DFT results

DFT-PBEsol run on NaRhS2 (R-3m) finished: reciprocal of the direction-averaged inverse hole effective mass = 1.205 m0
DFT (r2SCAN) run on monoclinic ordered MoS0.5SeTe0.5 (No. 6) finished: reciprocal of the direction-averaged inverse hole effective mass = 1.079 m0
DFT (r2SCAN) run on RbBiSTe (R3m) (remark: doubtful) finished: reciprocal of the direction-averaged inverse hole effective mass = 0.922 m0
LDA+U run on ZnHfO3 (R-3) (remark: doubtful) finished: reciprocal of the direction-averaged inverse hole effective mass = 1.566 m0
DFT (r2SCAN) run on tetragonal LiCa2SbO (No. 123) finished: reciprocal of the direction-averaged inverse hole effective mass = 0.147 m0
HLE17 run on orthorhombic Rb2Ag2HfS4 (No. 21) finished: reciprocal of the direction-averaged inverse hole effective mass = 1.123 m0
DFT-PBEsol run on tetragonal Tl2NaInF6 (No. 87) finished: reciprocal of the direction-averaged inverse hole effective mass = 2.198 m0
r2SCAN+D3(BJ) run on rhombohedral LiYTe2 (No. 160) finished: reciprocal of the direction-averaged inverse hole effective mass = 1.037 m0
BEEF-vdW run on cubic Mg2ScNbO6 (No. 225) (remark: doubtful) finished: reciprocal of the direction-averaged inverse hole effective mass = 1.656 m0
hybrid DFT (HSE06) run on monoclinic Ba4NaCuO6 (No. 12) (remark: doubtful) finished: reciprocal of the direction-averaged inverse hole effective mass = 1.145 m0
DFT-PBEsol run on monoclinic Cs3RbAuI2Cl (No. 6) (remark: doubtful) finished: reciprocal of the direction-averaged inverse hole effective mass = 1.193 m0
DFT (r2SCAN) run on tetragonal LiCo2GaO4 (No. 121) (remark: not the ground state) finished: reciprocal of the direction-averaged inverse hole effective mass = 2.157 m0, maximum spin magnetic moment on a single atom = 2.516 μB
HLE16 run on RbCsZn2AsP (C2/m) finished: reciprocal of the direction-averaged inverse hole effective mass = 0.244 m0
DFT (r2SCAN) run on Mg2Zn4SSe2Te3 (Pm) (remark: doubtful) finished: reciprocal of the direction-averaged inverse hole effective mass = 0.338 m0
DFT-PBEsol run on cubic TaPtAl (No. 216) finished: reciprocal of the direction-averaged inverse hole effective mass = 0.207 m0, G_VRH = 84.25 GPa, modulus of elasticity (Hill average) = 220.2 GPa, second-order elastic constant C11 = 275.3 GPa, second-order elastic constant C12 = 147.1 GPa
DFT-PBEsol run on trigonal ordered Rb0.5K0.5Se0.5S0.5 (No. 156) finished: reciprocal of the direction-averaged inverse hole effective mass = 1.784 m0, G_VRH = 9.49 GPa, modulus of elasticity (Hill average) = 24.03 GPa, second-order elastic constant C11 = 35.61 GPa, second-order elastic constant C12 = 18.36 GPa